Calculated properties

At the r2SCAN+rVV10 level, one triplet O2 molecule in SiO2 glass (energetically preferred site in one glass model, centered 3.11 Å from the nearest atom of the unperturbed network, closest approach O–O at 3.08 Å, guest at rest) (remark: a learned potential made the glass; the search can miss sites where the gas takes an electron or reacts) shows a guest harm. vib. freq. (highest, glass fixed) of 1630 cm^-1, a guest harm. vib. freq. (2nd highest, glass fixed) of 90 cm^-1, a 3rd highest harmonic frequency of the guest (host atoms fixed) of 80 cm^-1, a guest harm. vib. freq. (4th highest, glass fixed) of 60 cm^-1, a guest harm. vib. freq. (5th highest, glass fixed) of 60 cm^-1 and a guest harm. vib. freq. (6th highest, glass fixed) of 40 cm^-1.